## Co(0001) slab, initially bare, with Cl surface coverage of 9.5 atoms per square nanometre, removal of one surface atom as CoCl2(g), 0.63 nm² surface cell
rev-vdW-DF2//r2SCAN+rVV10 results
remark: not checked against measurements; an upper bound; its electronic state is in doubt
removal energy at the easiest site found, with any ligands taken from the surface: 2.96 eV

## tetragonal (P42/nmc) ZrO2 with Pr on 18.8% of the cation sites and compensating vacancies on 4.69% of the O sites, stress-free, one quasi-random Zr26Pr6O61 cell
r²SCAN results
remark: not checked against measurements; the tetragonal cell is distorted, and is tetragonal only on average; nearer to cubic than to tetragonal; 4f levels left out
calculated energy gap (counting any defect levels): 4.12 eV

## RuF5* on CsCl-structured RuSi(110), Ru/Si-terminated, precovered with 4.1 I nm⁻², surface cell area 0.97 nm²
rev-vdW-DF2 results
remark: the surface itself rearranges; an adsorbed state may be short-lived; it may split as it lands
smallest bond length between Ru of the adsorbate and Si of the surface: 2.41 Å
shortest bond from adsorbate Ru to surface Ru: 2.89 Å
smallest bond length between F of the adsorbate and Si of the surface: 1.76 Å
smallest bond length between F of the adsorbate and Ru of the surface: 2.13 Å
longest Ru–F bond in the adsorbed species: 2.07 Å

## a-Ga-Zn-O (cation ratio Ga:Zn = 1:5), Ga atom (bonded to 4 O; 3.85 Å from the defect) at an O vacancy holding one H (charge -1; as H on metal; the missing O was bonded to 1 Ga and 3 Zn; nearest metals Zn at 1.6 Å, Zn at 2.2 Å, Zn at 2.2 Å, Ga at 2.3 Å and Zn at 3.3 Å)
HSE06 on r2SCAN geometries results
remark: such values missed their lab check; a learned potential made the glass; it may ionize in a larger cell; metals trap two of the electrons, and in HSE06 such forms are almost never as stable as charge +1
C_Q (e²qQ/h) of ⁷¹Ga: -8.4 MHz

## alpha-aluminium fluoride (space group R-3c, No. 167), Nb_Al
DD-RSH-CAM results
remark: less sure for a partly filled d or f shell; the host's gap may be too wide
transition level ε(2+/1+) measured from the VBM: 6.17 eV
transition level ε(2+/1+) measured down from the CBM: 9.35 eV
transition level ε(1+/0) measured from the VBM: 8.78 eV
transition level ε(1+/0) measured down from the CBM: 6.75 eV
transition level ε(0/1-) measured from the VBM: 12.04 eV
transition level ε(0/1-) measured down from the CBM: 3.49 eV

## copper dialuminide (space group I4/mcm, No. 140), (110)-oriented surface, C16, 16.9 Å slab, 1×1 in-plane cell, relaxed, cut through the 1.35 Å interplanar gap (1 Al per cell exposed on one side, 2 Al per cell on the other), side exposing 1 Al per cell, Cu lying 0.48 Å under the outermost atom
r²SCAN results
outward displacement from the ideal bulk position: -0.06 Å
in-plane displacement from the bulk position: 0.00 Å
net Bader charge: -1.55 e
nearest-neighbor Cu-Cu distance: 2.403 Å

## the aqueous cleavage of the Si-O bond of Si(OSiH3)F2-OSiH3 (a cluster model of SiO2) by F⁻, 2 further explicit waters, etchant at 1 mol/L, associative path
ωB97M-V/SMD//B3LYP-D4 results
remark: this method missed its lab check; in ωB97M-V/SMD it lies below a neighboring minimum, so is no barrier from that side
TS4 Gibbs energy ΔG referenced to the separate reactants at 25 °C (Si–O bond rupture): 19.1 kJ mol⁻¹

## heavily antimony-doped ZnTe (F-43m, 1.1×10²¹ dopant atoms/cm³ on 6.25% of the tellurium sites), non-SOC calculation, ordered array of charge-neutral dopants, undoped r2SCAN+rVV10 cell parameters
r²SCAN results
remark: not checked against measurements
undoped-host L-valley offset EL − Ec: 0.355 eV
conduction valley shift (EL − Ec)_doped − (EL − Ec)_undoped: -0.029 eV